When DyNi12B6 (dysprosium nickel boride) (R-3m, no. 166) is calculated with r2SCAN meta-GGA, the hyperbolic spectral bandwidth Δ(ħω) is 0.00 eV and the mean ε2 over 800–2500 nm (interband only, no Drude term) is 44.